fluorinated rutile SnO$_2$(110) with 4.7 terminal F/nm² and 4.7 bridging F/nm², plus 6.2 adsorbed HF/nm², 1.29 nm² cell; r²SCAN+rVV10 (remark: a rebuilt layer, which a real surface needn't reach; from a provisional projection; sensitive to the slab's thickness); ICOHP_avg,before of retained O–Sn back bonds for surface O that ends up bonded to 1 added H: -4.76 eV; bond-averaged ICOHP for intact back bonds from surface O with 1 added H to neighboring Sn, after modification: -4.45 eV